Computed values

[PBEsol] HfZr2SiC4 (P3m1), (11-20) surface, 5.2 Å film: surface formation energy = 1.7 J/m2
[WC] InSeO3F (001) surface (#2), film 19.6 angstroms in thickness (remark: doubtful: it includes the strain energy of another functional's geometry): surface formation energy = 0.4 J/m2
[MEAM (force field)] V2Pt (001) surface (#69), film 11.7 angstroms in thickness: surface formation energy = 2.4 J/m2
[PET-MAD-S 1.6 (machine-learned potential)] RhPdBi4 (101) surface (#123), film 11.6 angstroms in thickness: surface formation energy = 0.5 J/m2